Computed values

r²SCAN+rVV10 run on α-cristobalite SiO2(101) surface with 4.9 single silanol groups per nm², band of the antisymmetric Hf-Cl stretch of Cl bonded to Hf (one mode per cell) at the reacting site after the step Ta-O-H* + HfCl4 → Ta-O-HfCl3* + HCl (earlier: TaCl5 binds at O-H and loses Cl as HCl, then H2O replaces the grafted group's Cl with OH, releasing HCl (four times)), cell area 1.6 nm² (remark: the product may have lower forms) finished: mean length of the stretching bonds = 2.385 Å, Cartesian force constant between the bond's two atoms (along the bond) = 10.1 eV/Å²